Computed values

1. Na4CrSbO6 (No. 5): r2SCAN+U bulk modulus 103 GPa
2. DyFe2Si2 (I4/mmm): r2SCAN mean spins with what they induce (Fe) 2.5 μB